DFT results

Compound  Symmetry  System  Theory  Result
BaCuSi  #198  (0 0 1)-oriented surface, 13.1 Å thick film  OFR2  D(E) averaged from about 0.2 eV below to about 0.2 eV above E_F 0.626 states/eV per atom
Ta3W3Mo2  Immm  (100) surface, 8.0 Å film  hybrid DFT (HSE06)  D(E) averaged from about 0.2 eV below to about 0.2 eV above E_F 0.718 states/eV per atom
VSnS4  #12  2D form, 2-layer stack  r²SCAN+D3(BJ)  D(E) averaged from about 0.2 eV below to about 0.2 eV above E_F 0.269 states/eV per atom; spin polarisation of the electronic states near the Fermi level 81.87 %; maximum site-projected spin moment 1.153 Bohr magnetons
BaAgBi  #187  (11-20)-oriented surface, 7.3 Å thick film  DFT (PBEsol)  D(E) averaged from about 0.2 eV below to about 0.2 eV above E_F 0.250 states/eV per atom